| formula | case | theory | Ge-Cl distance at the transition state (a bond that the reaction forms) [Å] | scissile Cl–C bond length in the transition structure [angstrom] |
|---|---|---|---|---|
| Ge(100)-2×1 with the dangling bond of every dimer atom saturated by one H | etch step (*Ge)2(*GeH)Ge• + CCl4(g) → (*Ge)2(*GeH)GeCl + CCl3(g) (the dangling bond taking Cl from CCl4), 1.28 nm² supercell | r2SCAN+rVV10 | 2.75 | 1.91 |